Q: What does PBEsol give for the (100) surface of BaAu2GaGe (space group P4/nmm) (9.2 Å film)?
A: The E_surf is 0.83 J/m2.

Task: estimate the HSE06 result for the (10-10) surface of Fe6Co5Ni (space group P-3m1) (10.3 Å film) (remark: doubtful: it includes the strain energy of another functional's geometry).
Answer: E_surf 2.70 J/m2

Q: What does PBEsol give for the (11-20) surface of Mg2CdZnO4 (space group P3m1) (8.3 Å film)?
A: The E_surf is 1.06 J/m2.

Task: estimate the PBEsol result for the (11-20) surface of BaPd2Au (space group R-3m) (9.2 Å film).
Answer: E_surf 1.01 J/m2

Task: estimate the r2SCAN+SOC result for the (100) surface of HfTi2Al2 (space group P4/mbm) (7.4 Å film) (remark: doubtful: it includes the strain energy of another functional's geometry).
Answer: E_surf 2.13 J/m2

Q: What does LDA give for the (11-20) surface of Ni2SnSb (space group P-6m2) (3.9 Å film) (remark: doubtful: it includes the strain energy of another functional's geometry)?
A: The E_surf is 1.23 J/m2.

Task: estimate the r2SCAN result for the (110) surface of CoPtNi3Al3 (space group P4mm) (10.0 Å film).
Answer: E_surf 1.98 J/m2

Task: estimate the HSEsol result for the (100) surface of Ti2Ag (space group I4/mmm) (7.3 Å film) (remark: doubtful: it includes the strain energy of another functional's geometry).
Answer: E_surf 2.26 J/m2

Q: What does HSE06 give for the (110) surface of chalcopyrite Ga2AsSb (6.3 Å film)?
A: The E_surf is 0.62 J/m2.

Q: What does r2SCAN give for the (101) surface of LaAgOSe (space group P4/nmm) (11.2 Å film)?
A: The E_surf is 0.80 J/m2.

Q: What does HSE06 give for the (100) surface of Cu7Al3 (space group C2/m) (12.8 Å film) (remark: doubtful: it includes the strain energy of another functional's geometry)?
A: The E_surf is 1.64 J/m2.

Task: estimate the BEEF-vdW result for the (0001) surface of Pt2Cu (space group R-3m) (13.2 Å film) (remark: doubtful: it includes the strain energy of another functional's geometry).
Answer: E_surf 0.95 J/m2

Task: estimate the MACE-MPA-0 (machine-learned potential) result for the (001) surface of ZrCoGa2 (space group Cmcm) (9.5 Å film).
Answer: E_surf 1.85 J/m2

Task: estimate the PBEsol result for the (001) surface of RuAsTe (space group P21/c) (5.9 Å film).
Answer: E_surf 1.12 J/m2

Task: estimate the PBEsol result for the (001) surface of Pb5Sn2S7 (space group P-1) (9.2 Å film).
Answer: E_surf 0.29 J/m2

Q: What does PBEsol give for the (010) surface of Hg3STe2 (space group Imm2) (6.7 Å film)?
A: The E_surf is 0.20 J/m2.

Task: estimate the BEEF-vdW result for the (101) surface of SrCu4Ga4 (space group I4/m) (7.9 Å film) (remark: doubtful: it includes the strain energy of another functional's geometry).
Answer: E_surf 0.83 J/m2

Q: What does SCAN+rVV10 give for the (010) surface of Sc6Te2Se (space group C2/m) (7.6 Å film) (remark: doubtful: it includes the strain energy of another functional's geometry)?
A: The E_surf is 1.29 J/m2.

Task: estimate the HSE06 result for the (100) surface of Ti5In2Bi (space group I4/mmm) (6.3 Å film) (remark: doubtful: it includes the strain energy of another functional's geometry).
Answer: E_surf 1.46 J/m2

Q: What does HSE06 give for the (100) surface of V9Ir (space group C2/m) (12.0 Å film) (remark: doubtful: it includes the strain energy of another functional's geometry)?
A: The E_surf is 3.48 J/m2.

Task: estimate the r2SCAN result for the (110) surface of NbWGe4 (space group C2/m) (12.4 Å film).
Answer: E_surf 1.66 J/m2

Q: What does HSE06 give for the (10-10) surface of Ca2Mg3Ir (space group P63/mmc) (10.2 Å film) (remark: doubtful: it includes the strain energy of another functional's geometry)?
A: The E_surf is 0.68 J/m2.

Task: estimate the LDA result for the (100) surface of BaS3 (space group Aea2) (10.3 Å film).
Answer: E_surf 0.36 J/m2

Q: What does HSE06 give for the (010) surface of double perovskite Sc2MnNiO6 (8.0 Å film) (remark: not the ground state)?
A: The E_surf is 1.62 J/m2.

Task: estimate the SevenNet-l3i5 (machine-learned potential) result for the (100) surface of BaIrRhB2 (space group I-4m2) (3.9 Å film).
Answer: E_surf 1.20 J/m2

Q: What does r2SCAN give for the (100) surface of PdCu5 (space group Cmmm) (3.7 Å film)?
A: The E_surf is 1.74 J/m2.

Q: What does r2SCAN give for the (010) surface of Au4ZnGe (space group Fddd) (11.3 Å film) (remark: doubtful: it includes the strain energy of another functional's geometry)?
A: The E_surf is 0.85 J/m2.

Task: estimate the PBEsol result for the (100) surface of BiBO3 (space group P21/c) (12.4 Å film).
Answer: E_surf 0.25 J/m2

Q: What does SevenNet-0 (machine-learned potential) give for the (110) surface of AgCuAl3 (space group I4mm) (5.9 Å film)?
A: The E_surf is 0.79 J/m2.

Q: What does HSE06 give for the (10-11) surface of CuAl4 (space group R-3m) (7.3 Å film) (remark: doubtful: it includes the strain energy of another functional's geometry)?
A: The E_surf is 0.97 J/m2.

Task: estimate the PET-MAD-S 1.6 (machine-learned potential) result for the (10-10) surface of Sc3AsS2 (space group P-3m1) (6.4 Å film).
Answer: E_surf 1.42 J/m2

Q: What does PBEsol give for the (100) surface of Ba2Sr2P2O (space group I4/mmm) (4.8 Å film)?
A: The E_surf is 0.57 J/m2.